compound; symmetry; system; functional; remark; result
Pd7Fe2; P-62m, no. 189; -; optPBE-vdW; -; calculated band gap 0.00 eV
MoPtO4; P2/c, no. 13; in the unit cell of NiMoO4; DFT-r2SCAN; -; "589 nm reflectivity 47.85 %; n at 589 nm 2.944; extinction coefficient k at 589 nm 2.651; n at 193 nm 2.087; extinction coefficient k at 193 nm 1.474"
Sn4Zn4Ca2SrBa; C2/m, no. 12; -; DFT-PBEsol; -; volume per atom 25.7 Å^3/atom
Rb4IrO4; C2/m; -; DFT (LDA); doubtful: it includes the strain energy of another functional's geometry; E_f -1.42 eV per atom
PtPd2Au; P4/mmm; +1% biaxial strain in the (001) plane; DFT-HSE06; -; "N(E) within ~0.2 eV of EF 0.946 states/eV per atom; Fermi velocity averaged over the Fermi surface 3.890 10⁵ m/s; direction-averaged in-plane stress σip (positive for tension) 1.341 GPa"
LaYSc2O6; P4/mmm; -; evGW0@r2SCAN; -; calculated band gap 3.97 eV
C22H12N2O2S; P-1; at 4 GPa; PET-OMat-S+D3(BJ) (machine-learned potential); -; lowest zone-centre optic mode frequency (negative when imaginary) 56.78 cm⁻¹
Ga2Al2B3As7; R3m; at 5 GPa; DFT-r2SCAN; -; "lattice parameter a 3.677 Å; unit-cell parameter c 64.32 Å; density 4.963 g/cc; mean nearest-neighbour (NN) spacing 2.201 Å; d_min(Al–first shell) 2.329 Å; maximum distance from Al to its first-shell neighbors 2.422 Å"